compound	system	functional	bond length S-Ru (to the surface) [Å]	bond length S-Al (to the surface) [Å]	height above the adsorbate-free surface's top heavy atom [Å]
bare RuAl(110) surface	S atom (bonded to 2 Ru and Al of the surface) of adsorbed atomic S, coverage = 1.00/nm2	r2SCAN+rVV10	2.26	2.40	1.7